DFT results

single adatom of Ru on Cu(100) with one quarter of its top-layer sites taken by Ag
functional: r2SCAN+rVV10
remark: this method missed its lab check on metal adatoms; the added element's arrangement is assumed; one such structure, met by chance
adsorption energy relative to the gas-phase atom after incorporation into or restructuring of the surface: -4.687 eV